Calculated properties

According to r²SCAN+rVV10, a 2D slab of Po<sub>2</sub>Bi<sub>2</sub>S (R-3m, rhombohedral) (2 layers) has an electron affinity of 4.4 eV.
At the DFT-r2SCAN level, a (001)-oriented TaW<sub>3</sub>Mo<sub>8</sub> surface (Immm, orthorhombic) (9.4 Å film) shows a density of states within about 0.2 eV of the Fermi level of 0.910 states/eV per atom.
At the r²SCAN+rVV10 level, the (010) surface of MoGaO3 (C2/c) (9.1 Å film) (remark: not the ground state; doubtful: it includes the strain energy of another functional's geometry) shows a surface energy of 1.4 J/m2.
At the DFT-HSE06 level, Ag2InGaSeTe3 (P1) (remark: doubtful: it includes the strain energy of another functional's geometry) shows an energy of mixing from Ag2Ga2SeTe3 and Ag2In2SeTe3 in the C2 structure of 1.142 meV/atom.
According to r²SCAN+rVV10, a (11-20)-oriented CsCrSe<sub>2</sub> surface (R-3m, rhombohedral) (9.6 Å film) has an ionization potential of 3.4 eV.
According to DFT-PBEsol, substitutional boron on the carbon site (B<sub>C</sub>) (next to 1 Al) in Y<sub>3</sub>AlC<sub>3</sub> (Pmma, orthorhombic) (1 in 12) has a density of states within about 0.4 eV of the Fermi level of 0.337 states/eV per atom.
According to DFT-r2SCAN, BaBi<sub>2</sub>O<sub>6</sub> (P-31m, trigonal) has a volume of 17 Å³/atom.
According to DFT-r2SCAN, Ti4WIn3 (P4/mmm) has a density of states within about 0.4 eV of the Fermi level of 0.702 states/eV per atom.
At the vdW-DF2 level, substitutional silicon on the aluminum site (Si<sub>Al</sub>) in Ti<sub>5</sub>Al<sub>2</sub>C<sub>3</sub> (R-3m, rhombohedral) (1 in 8) shows a density of states within about 0.4 eV of the Fermi level of 0.360 states/eV per atom.
According to DFT-PBEsol, a (100)-oriented Ag<sub>4</sub>Cu<sub>3</sub> surface (I4mm, tetragonal) (7.1 Å film) (remark: doubtful) has a density of states within about 0.2 eV of the Fermi level of 0.323 states/eV per atom.
At the DFT-HSE06 level, a (010)-oriented ThTlTe<sub>2</sub>Br surface (P2<sub>1</sub>/m, monoclinic) (6.7 Å film) shows an ionization potential of 5.7 eV.
According to DFT-r2SCAN, WSi5C5N (P1) (middle pair) has a density of states within about 0.4 eV of the Fermi level of 0.407 states/eV per atom and an interaction energy of the pair (negative for attraction) of -0.002 eV.
According to DFT-PBEsol, Pb substituting for Ag in SrAu2Ag2 (I4/mmm) (1 in 10) has a density of states within about 0.4 eV of the Fermi level of 0.372 states/eV per atom.
At the PET-OMAD-S (machine-learned potential) level, Cd substituting for In (4-fold site) in In5S8 (I-4m2) (1 in 10) shows a substitution energy of 1.2 eV.
According to DFT-r2SCAN, RhNi<sub>3</sub> (I4/mmm, tetragonal) has a magnetic moment of 0.8 μB/atom.
At the DFT-HSE06 level, the (010) surface of K5AuCl4 (C2/m) (8.9 Å film) shows a surface energy of 0.2 J/m2.